First-principles data

crystal  space group  case  method  remark  ionization energy [eV]  measured
wurtzite AlP  P63mc  (10-10) surface, 13.4 Å film  PBE+D3(BJ)  -  5.6  -
InGaAl2Sb4  Cm  (010) surface, 8.8 Å film  revPBE+D3  -  4.5  -
orthorhombic silica (SiO2)  C222_1  (110) face, d_slab = 8.8 Å  HSE06@PBE  -  8.3  SiO2 (amorphous): ionisation energy = 9.4 eV
trigonal AlCu2InO4  P-3m1  (11-20) face, d_slab = 4.7 Å  HSEsol  -  5.3  -
monoclinic InSe  C2/m  sheet, 2 layers  LDA  -  5.7  -
hexagonal sodium antimonide  P6_3/mmc  (0001) face, d_slab = 18.9 Å  r²SCAN  -  2.9  Na3Sb (P63/mmc): ionisation energy = 3.1 eV (film, photoelectric threshold energy, photoemission threshold)
monoclinic WMoO6  Pm  free-standing 2D crystal, 2-layer-thick film  rev-vdW-DF2  doubtful  7.9  -
α-PbO2-type tin dioxide  Pbcn  (001) face, d_slab = 10.5 Å  LDA  -  7.7  SnO2 (P42/mnm): ionisation energy = 8.6 eV
germanium (Ge)  -  (111) face, H-capped slab of thickness 6.7 Å  r²SCAN  -  4.8  -
Sn3PbS2Se2  -  free-standing 2D crystal  GGA-PBEsol  doubtful  4.4  -
molybdenum ditelluride (MoTe2)  -  free-standing 2D crystal  RPBE  -  4.8  -
SnSb2Te4  R-3m  sheet, 2 layers  LAK  -  4.6  -
monoclinic WMoS4  Cm  free-standing 2D crystal, 1 ML  optB88-vdW  -  6.1  -
rhombohedral In2Ga3As4Sb  R3m  (11-20) face, d_slab = 6.3 Å  LDA  -  5.0  -
rhombohedral Li4AuCuSb2  R3m  (11-20) face, d_slab = 11.3 Å  LDA  -  3.7  -
trigonal MgZnSe2  P3m1  (11-20) face, d_slab = 10.4 Å  PBE+D3(BJ)  -  5.9  -
rhombohedral GaAlO3  R3c  (11-20) face, d_slab = 9.8 Å  PW91  -  7.1  -
trigonal HgZn3S4  P3m1  (11-20) face, d_slab = 5.8 Å  HSE06@PBE  -  6.8  -
Mg2Cd3SeTe4  Cm  (010) surface, 9.2 Å film  GGA-PBE  -  5.6  -
rock-salt NaBr  Fm-3m  (110) surface, 10.5 Å film  LDA  -  6.1  -
trigonal GaAlN2  P3m1  (11-20) face, d_slab = 7.9 Å  LDA  -  6.0  -
hexagonal NaBeAs  P6_3/mmc  (11-20) face, d_slab = 7.6 Å  HSEsol  -  5.1  -
In2SeS  -  sheet  WC  -  6.1  -
CO2  P3121  (0001) surface, 6.1 Å film  GGA-PBE  -  9.3  -
thortveitite-type lutetium pyrosilicate  -  (110) face, d_slab = 15.8 Å  revPBE  -  6.3  -
rhombohedral cadmium chloride (CdCl2)  R-3m  free-standing 2D crystal, 2-layer-thick film  r2SCAN+D3(BJ)  -  8.4  -
3C-SiC  F-43m  (110) surface, 10.8 Å film, hydrogen-capped  LDA  -  5.0  -
indium nitride (InN)  -  (10-10) face, d_slab = 9.2 Å  GGA-PBEsol  -  5.2  -
GeSiN2O  P21  (001) surface, 14.4 Å film  revPBE  -  6.2  -
cubic magnesium plumbide (Mg2Pb)  Fm-3m  (111) face, d_slab = 4.0 Å  r²SCAN  -  3.6  -
tetragonal Sc3Y2N5  I4/mmm  (110) face, d_slab = 7.1 Å  GGA-PBE  -  3.2  -
zinc bromide (ZnBr2)  -  free-standing 2D crystal  HSE06  -  7.8  -